Calculated properties

Calculations on Ag4 Al4 Ba3 (space group No. 217) with DFT-r2SCAN yield a Fermi-level density of states of 0.99 per eV per atom.